Compound & Symmetry & Case & Theory & Remark & Result \\
\hline
Pr₃CoC₄ & C2/m & (111) surface, nonmagnetic calculation & r2SCAN & - & WF 2.82 eV \\
CaPd2Au3 & P6/mmm & - & r2SCAN & +2.04 eV and +2.34 eV on other faces & energy of adsorption of OOH (r²SCAN meta-GGA) 1.95 eV \\